Computed values

The pure-edge Lomer dislocation with b = a/2⟨110⟩ in aluminum antimonide (AlSb) (No. 216) (Burgers vector 1/2⟨110⟩, line along ⟨110⟩, glide plane (001), core structure: 5/7 ring, dipole array with cores 22 Å apart) was studied in r2SCAN meta-GGA (remark: not checked against measurements; the crystal between the cell's cores is strongly sheared), where its d_min(Al-Sb) at the Al core equals 2.59 Å, its maximum Al–Sb bond length at the Al core equals 2.91 Å and its Al–Al bond distance in the Al core equals 2.57 Å.